DFT results

compound; symmetry; system; method; remark; result
trigonal Cs₂H₆MnNa; P-3m1, trigonal; -; DFT-HSE06; doubtful; theoretical max. energy gap near E_F 2.463 eV
orthorhombic In₂P₄Sr₃; Pnnm, orthorhombic; thallium substitutional on indium, doped with 25% thallium; DFT (LDA); -; "theoretical max. energy gap near E_F 0.275 eV; theoretical HOMO-LUMO gap 0.275 eV"
hexagonal BaO₄Sn₃; P-62c, hexagonal; strontium substitutional on barium, doped with 25% strontium; HISS+SOC; -; "theoretical max. energy gap near E_F 2.892 eV; theoretical HOMO-LUMO gap 2.892 eV"
AlB2P2As; C2; Sb substituting for P (next to 2 Al and 2 B), 1 in 12; DFT-HSE06; -; "theoretical max. energy gap near E_F 1.194 eV; theoretical HOMO-LUMO gap 1.194 eV"
KBa2O6I; R-3; Cs substituting for K, 1 in 4; DFT (LDA); -; "theoretical max. energy gap near E_F 2.446 eV; theoretical HOMO-LUMO gap 2.446 eV"
Rb2K2OBr2; I4/mmm; neutral K interstitial, 35-atom cell; DFT-HSE06; -; "theoretical max. energy gap near E_F 1.760 eV; maximum atom-resolved spin moment 0.023 μ_B"
GaPSe4; P-42c; Sn substituting for Ga, 1 in 4; DD-RSH-CAM; doubtful; theoretical max. energy gap near E_F 0.940 eV
orthorhombic F₇Na₂NiV; Imma, orthorhombic; neutral vanadium monovacancy, 44-atom simulation cell; DFT-HSE06; not the ground state; "theoretical max. energy gap near E_F 2.344 eV; theoretical HOMO-LUMO gap 2.344 eV; maximum atom-resolved spin moment 1.768 μ_B"
monoclinic Al₄Ga₃N₇; C2/m, monoclinic; mercury substitutional on aluminum (site 2 of 2), on 1 of 16 sublattice sites; DFT-HSE06; -; "theoretical max. energy gap near E_F 1.995 eV; theoretical HOMO-LUMO gap 0.771 eV; net μ_spin per cell 1 μ_B; maximum atom-resolved spin moment 0.196 μ_B"
Se₆Sn₂Zr; -; 2D slab; HSEsol; -; "theoretical max. energy gap near E_F 1.028 eV; theoretical HOMO-LUMO gap 1.028 eV"
orthorhombic ClGdO₃Se; Pnma, orthorhombic; -; DFT-HSE06; -; "theoretical max. energy gap near E_F 6.080 eV; theoretical HOMO-LUMO gap 6.080 eV; maximum atom-resolved spin moment 6.925 μ_B"
inverse spinel magnesium orthotitanate; Imma, orthorhombic; -; DFT-r2SCAN; -; "theoretical max. energy gap near E_F 3.120 eV; theoretical HOMO-LUMO gap 3.120 eV"